DFT results

Crystal & Case & Functional & Remark & Minimum Cl-Zr distance between adsorbate Cl and surface Zr [Å] & Minimum H-Zr distance between adsorbate H and surface Zr [Å] & Minimum Si-O distance between adsorbate Si and surface O [Å] & Smallest H-acceptor separation among surface-donated O-H···Cl hydrogen bonds [Å] & Largest change in silicon-chlorine bond length on adsorption [Å] & Largest change in silicon-hydrogen bond length on adsorption [Å] \\
\hline
SiH$_{2}$Cl$_{2}$ bound to hydroxylated monoclinic ZrO$_{2}$(-111), areal density of bridging OH 4.5/nm² & molecularly adsorbed at 0.75 per nm² & r2SCAN+rVV10 & at best metastable, as a reacted form is lower in r2SCAN+rVV10; a bond of the surface opens & 2.83 & 2.18 & 1.79 & 2.31 & 0.326 & 0.104 \\